* rhombohedral BaBiO₃(101̄0) in R3̄, no. 148, 7.1 Å thick layer: hybrid DFT (HSE06) calculated bandgap 2.00 eV
* CaIrO₃ in P6₃22, no. 182, S incorporated on the O sublattice, 1-in-18 replacement: HSEsol near-Fermi-level density of states (DOS, window half-width ≈ 0.4 eV) 0.317 states/eV per atom